{"compound": "non-crystalline SiO2 with 4.1 surface OH groups per square nanometer", "system": "reaction O-H* + Si(nPr)Cl3 → O-Si(nPr)Cl2* + HCl (Si(nPr)Cl3 = trichloro(propyl)silane), 1.45 nm² periodic slab model", "method": "optB88-vdW//r²SCAN+rVV10", "remark": "r2SCAN+rVV10 missed its lab check on barriers; one patch of a glass that a learned potential made; the slab has a lower form", "activation barrier relative to the adsorbed state [eV]": 1.46, "saddle-point energy relative to the isolated reactants [eV]": 0.36}